Simulation summary

MoPAs (Cmc21); PET-OMAD-S (machine-learned potential); energy of formation: -0.48 eV per atom
NbSiC2 (P3m1); PBEsol; energy of formation: 0.08 eV per atom
In5P2As3 (Cm); PBEsol; energy of formation: -0.20 eV per atom
Na3B2Ta2NbO12 (Amm2); SevenNet-l3i5 (machine-learned potential); energy of formation: -2.51 eV per atom
FeCo2Ni (P4/mmm); RPBE; energy of formation: 0.01 eV per atom
wurtzite SiGe; PW91; energy of formation: 0.05 eV per atom
magnesium germanium nitride (R3m); WC; energy of formation: -0.57 eV per atom
potassium hexaiodoplatinate(IV) (Fm-3m); PBE; energy of formation: -0.88 eV per atom